First-principles data

According to PET-MAD-S 1.6 (machine-learned potential), orthorhombic ZrSnGe2O8 in Imm2, No. 44 has a bulk modulus K of 210 GPa.
At the HSE12s+SOC level, Sn3SSe3Te2 in P3m1 (on the lattice of Pt3SSe3Te2) shows a DOS within ~0.2 eV of E_F of 0.187 states/eV per atom.